First-principles data

- Al substituting for Cu at the metastable form of the Σ5 (310)[001] symmetric tilt grain boundary in θ-CuAl2, substituting for Cu 2.7 Å from the boundary plane, one antisite atom per 0.91 nm²: DFT-r2SCAN (remark: not checked against measurements) E_seg relative to a substitutional site in bulk CuAl₂ (negative if bound) -0.07 eV